Calculated properties

When double perovskite Ca2NiWO6 is calculated with r2SCAN+U and HSE06, the wavenumber of the highest-lying longitudinal polar phonon is 772 cm-1.
We ran DFT-r2SCAN on Sr4PtO6 (R-3c) and found that its wavenumber of the highest-lying longitudinal polar phonon is 579 cm-1.
We ran PBEsol+U on Ca2InIrO6 (P21/c) and found that its wavenumber of the highest-lying longitudinal polar phonon is 682 cm-1.
We ran DFT-r2SCAN on ilmenite-type CuVO3 (R-3) and found that its wavenumber of the highest-lying longitudinal polar phonon is 711 cm-1.
When BiTaO4 (I41/a) is calculated with DFT-r2SCAN, the wavenumber of the highest-lying longitudinal polar phonon is 786 cm-1.
When Er2Ti2O7 (Fd-3m) is calculated with DFT-r2SCAN, the wavenumber of the highest-lying longitudinal polar phonon is 731 cm-1.
We ran r2SCAN and r2SCAN+rVV10 on YInSe2 (R3m) and found that its wavenumber of the highest-lying longitudinal polar phonon is 232 cm-1.
We ran DFT-r2SCAN on Cu2P7 (C2/m) and found that its wavenumber of the highest-lying longitudinal polar phonon is 495 cm-1.
When Cs2U2O7 (cesium uranium oxide) (C2/m) is calculated with DFT-r2SCAN, the wavenumber of the highest-lying longitudinal polar phonon is 874 cm-1.
We ran DFT-r2SCAN on BaCa2V2O8 (barium calcium vanadium oxide) (R-3) and found that its wavenumber of the highest-lying longitudinal polar phonon is 936 cm-1.
When Bi2GeO5 (C2/c) is calculated with DFT-r2SCAN, the wavenumber of the highest-lying longitudinal polar phonon is 804 cm-1.
We ran r2SCAN+U and HSE06 on V6O7F5 (P1) and found that its wavenumber of the highest-lying longitudinal polar phonon is 785 cm-1.
We ran r2SCAN+U+rVV10 and HSE06 on Cs3Fe2Br9 (cesium iron bromide) (P6_3/mmc) and found that its wavenumber of the highest-lying longitudinal polar phonon is 256 cm-1.
We ran r2SCAN and r2SCAN+rVV10 on Ba2Sr2P2O (I4/mmm) and found that its wavenumber of the highest-lying longitudinal polar phonon is 387 cm-1.
When Li3Ga(BO3)2 (P-1) is calculated with DFT-r2SCAN, the wavenumber of the highest-lying longitudinal polar phonon is 1477 cm-1.
When Ti5O9 (titanium oxide) (P1) is calculated with r2SCAN+U and HSE06, the wavenumber of the highest-lying longitudinal polar phonon is 815 cm-1.